| Crystal | System | Method | Remark | (+1/0) charge transition level above the Si VBM [eV] |
|---|---|---|---|---|
| H interstitial close to the Si(001)/Si2N2O interface | 0.5 Å into Si from interface 1, 1 Si bonds at q = +1, 1 Si bonds at q = -1 | r²SCAN | one site in one model; a metastable level in HSE06; includes a wider rearrangement of the stack; the same calculation in HSE06 missed its lab check | 0.63 |